Calculated properties

r²SCAN predicts that BeAl2GeN4 (I-42m) (temperature: 300) has a κL along c at 300 K (r2SCAN-BTE) of 85.42 W/m·K.

r²SCAN+rVV10 gives tetragonal ordered Cd₀.₅Zn₀.₅Br₂ (I4₁cd, tetragonal) (temperature: 300) a κL along c at 300 K (r2SCAN-BTE) of 0.31 W/m·K.

r²SCAN+rVV10 predicts that Sr4HfSb4 (P-43n) (temperature: 300) has a κL along c at 300 K (r2SCAN-BTE) of 1.13 W/m·K.

r²SCAN gives monoclinic magnesium aluminum oxide Mg₅Al₆O₁₄ (C2/m, monoclinic) (temperature: 300) a κL along c at 300 K (r2SCAN-BTE) of 11.59 W/m·K.

r²SCAN gives monoclinic CaNb₄O₈Sr₂Te (P2₁/m, monoclinic) (temperature: 300) a κL along c at 300 K (r2SCAN-BTE) of 1.82 W/m·K.

r²SCAN+rVV10 gives monoclinic Se₂Te₄W₃ (C2/c, monoclinic) (temperature: 300) a κL along c at 300 K (r2SCAN-BTE) of 2.02 W/m·K.

r²SCAN+rVV10 gives orthorhombic lithium barium nitride LiBaN (Pca2₁, orthorhombic) (temperature: 300) a κL along c at 300 K (r2SCAN-BTE) of 1.48 W/m·K.

r²SCAN gives rhombohedral MgAlCH (R3̄m, rhombohedral) (temperature: 300) a κL along c at 300 K (r2SCAN-BTE) of 7.18 W/m·K.

r²SCAN predicts that MgGe(BO3)2 (R-3) (temperature: 300) has a κL along c at 300 K (r2SCAN-BTE) of 12.83 W/m·K.

r²SCAN+rVV10 gives orthorhombic indium gallium nitride InGa₂N₃ (Cmc2₁, orthorhombic) (temperature: 300) a κL along c at 300 K (r2SCAN-BTE) of 76.68 W/m·K and a ΔκL/κL from natural to isotopically pure composition (r2SCAN+vdW, 300 K) of 9.3 %.

r²SCAN gives rhombohedral B₂HfMgO₆ (R3̄, rhombohedral) (temperature: 300) a κL along c at 300 K (r2SCAN-BTE) of 7.79 W/m·K.

r²SCAN predicts that orthorhombic Ge₇O₁₆Ti (Cmmm, orthorhombic) (temperature: 300) has a κL along c at 300 K (r2SCAN-BTE) of 30.19 W/m·K.

r²SCAN gives monoclinic Cs₂GeO₃ (C2/m, monoclinic) (temperature: 300) a κL along c at 300 K (r2SCAN-BTE) of 0.67 W/m·K.

r²SCAN gives sulvanite-type Cu₃NbTe₄ (temperature: 300) a κL along c at 300 K (r2SCAN-BTE) of 5.05 W/m·K.

r²SCAN+rVV10 predicts that hexagonal As₄BrPrSr₂Y₂ (P6₃/mmc, hexagonal) (temperature: 300) has a κL along c at 300 K (r2SCAN-BTE) of 1.76 W/m·K.

r²SCAN+rVV10 predicts that orthorhombic tungsten oxide WO₃ (Pnma, orthorhombic) (temperature: 300) has a κL along c at 300 K (r2SCAN-BTE) of 13.76 W/m·K.